With r²SCAN+rVV10, we obtain for aniline adsorbed on bare Ge(111), with adatoms and rest atoms (2×2) (coverage 0.60 per nm², intact) (remark: a bond of the surface opens) a shortest bond from adsorbate N to surface Ge of 2.13 Å, a largest change in C-N bond length on adsorption of 0.054 Å, a largest change in N-H bond length on adsorption of 0.013 Å and a largest change in C-C bond length on adsorption of -0.011 Å.